Relaxed structures from a DFT study of these cases:
- acetone adsorbed on amorphous HfO2 with 6.7 OH per nm²
- the reaction acetone → acetone* (bound by its C and its O) on amorphous HfO2 with 6.7 OH per nm²
- the reaction acetone → C3H5O* + H* (as an enolate) on amorphous HfO2 with 6.7 OH per nm²
- the reaction O-H* + acetone → O-(acetone·H)* on amorphous HfO2 with 6.7 OH per nm²

They can include metastable forms and reference structures, such as a clean host or a free molecule. Learned potentials proposed many of the starting structures, and made any amorphous part.

A slab (C3H20Hf28O64), relaxed in r2SCAN+rVV10 with the first 49 atoms held:
115
Lattice="11.0452 0 0 -0.3012 10.8186 0 0 0 32.5" pbc="T T F"
H 3.936 6.808 6
O 4.146 7.474 6.655
H 0.503 1.544 7.021
H 2.618 3.776 7.005
O 1.034 0.885 7.479
O 1.971 3.436 7.627
H 6.892 8.544 7.691
O 1.544 9.102 7.87
O 9.528 8.735 8.066
Hf 3.057 7.979 8.209
H 4.377 10.627 8.22
O 2.018 6.307 8.3
O 4.565 9.685 8.312
O 6.901 8.256 8.61
Hf -0.088 9.996 8.558
O 10.165 4.413 8.75
Hf 2.333 1.742 8.914
O 4.261 1.958 8.916
Hf 1.026 4.792 8.981
H 6.879 6.044 8.958
O 9.872 0.572 9.287
O 6.962 5.309 9.578
O 7.57 2.533 9.751
Hf 8.725 8.243 9.782
O 1.72 0.124 9.932
Hf 5.617 9.168 10.042
O 1.548 3.061 10.13
Hf 8.717 4.309 10.109
O 3.958 7.954 10.117
Hf 5.618 2.347 10.356
O 9.403 6.454 10.39
O 10.53 9.066 10.431
O 5.564 0.263 10.567
Hf 8.797 1.012 10.78
O 7.66 9.826 10.836
O 0.983 5.385 10.872
O 5.046 4.194 10.951
O 6.887 7.56 10.973
O 9.74 2.813 11.216
Hf 6.206 5.764 11.69
O 1.466 8.172 11.661
Hf 0.732 10.249 11.7
Hf -0.152 6.857 11.828
Hf 0.517 3.438 11.92
O 7.726 4.499 11.956
O 4.279 2.08 12.061
O 6.846 1.814 12.203
Hf 3.387 7.977 12.179
O 5.192 9.052 12.168
O 10.011 0.162 12.239
O 4.175 6.13 12.343
O 1.028 1.486 12.357
O 10.288 5.022 12.595
O 2.827 10.207 12.569
Hf 5.158 0.31 12.655
Hf 7.377 8.707 12.738
Hf 4.047 3.968 12.821
O 9.397 8.095 12.763
O 2.081 3.971 13.157
O 6.746 6.909 13.464
O 6.67 10.471 13.5
Hf 7.532 3.16 13.577
O 5.826 4.318 13.579
O 0.471 9.893 13.728
O 0.371 6.859 13.895
Hf 10.832 1.065 13.991
O 8.913 1.73 14.164
O -0.023 3.143 14.239
O 2.947 8.135 14.233
O 4.421 0.193 14.649
Hf 10.231 5.14 14.581
Hf 10.124 8.597 14.737
Hf 2.285 10.115 14.679
O 8.3 4.696 14.81
O 7.955 8.796 14.82
H 5.814 4.911 14.869
O 3.927 2.888 14.955
Hf 7.95 0.18 15.115
O 1.632 1.21 15.113
O 6.682 1.977 15.084
Hf 1.92 3.341 15.139
O 3.223 5.291 15.054
Hf 7.43 6.732 15.373
Hf 1.872 6.796 15.355
O 9.651 10.546 15.385
O 9.458 6.834 15.597
O 0.76 5.033 15.825
O 5.89 5.38 15.793
O 0.811 8.512 15.909
Hf 5.009 1.565 16.054
O 6.607 0.017 16.666
Hf 4.221 4.948 16.835
O 2.64 9.758 16.842
O 6.675 7.705 16.941
H 1.784 9.228 16.905
H 6.17 9.933 17
O 2.514 3.645 17.203
O 2.863 6.607 17.193
O 5.201 3.179 17.494
O 3.939 0.83 17.592
H 1.795 4.163 17.588
H 6.086 7.239 17.559
H 1.336 0.837 17.721
H 3.095 7.16 17.943
C 2.881 10.617 18.023
H 4.772 2.797 18.27
C 1.825 0.276 18.518
O 4.934 5.915 18.467
H 4.523 9.343 18.592
H 0.889 10.256 18.814
H 5.654 5.486 18.937
C 3.617 9.754 19.038
H 1.967 0.931 19.378
H 2.986 8.933 19.389
H 3.893 10.361 19.901
